Simulation summary

With HSEsol, we obtain for ZrTaSi2Te2 (space group Imma) (remark: doubtful: it includes the strain energy of another functional's geometry) a formation energy referenced to the P4/nmm phases of TaSiTe and ZrSiTe of 8.463 meV atom⁻¹. Calculations on ZrTa₃Si₄Te₄ (space group I4mm) with vdW-DF-C09 (remark: doubtful: it includes the strain energy of another functional's geometry) yield a formation energy referenced to the P4/nmm phases of TaSiTe and ZrSiTe of 7.879 meV atom⁻¹.